{"formula": "three-step thermal ALD of Ir on the Ir(111) surface with sequential IrH(CO)4, O2 and CH3OH exposures", "case": "doses: 10 Pa for 2 s then 100 Pa for 10 s then 100 Pa for 10 s, with 5 s purges", "xc": "a mean-field microkinetic model on r2SCAN+rVV10//rev-vdW-DF2 (worse than guessing on published processes)", "remark": "this model missed its lab check; the model has no sink for the precursor's carbon, so any that stays limits growth; unlimited, CVD-like growth from an endless supply of gas, with solid C favoured", "net Ir growth per cycle (200 °C) [atoms/nm²]": 310, "net Ir growth per cycle (300 °C) [atoms/nm²]": 34000, "net Ir growth per cycle (400 °C) [atoms/nm²]": 120000}
{"formula": "thermal IrSi ALD on IrSi(011) (Si termination, b < a < c) with IrCp(C2H4)2 precursor followed by Si2H6 co-reactant", "case": "doses: 10 Pa for 2 s then 100 Pa for 10 s, with 5 s purges", "xc": "a mean-field microkinetic model on optB88-vdW//rev-vdW-DF2 (worse than guessing on published processes)", "remark": "this model missed its lab check; growth from the precursor alone may be false; the model has no sink for the precursor's carbon, so any that stays limits growth; self-limited growth, off the film's composition, with solid C favoured", "net Ir growth per cycle (400 °C) [atoms/nm²]": 5.6, "net Si growth per cycle (400 °C) [atoms/nm²]": 9.4}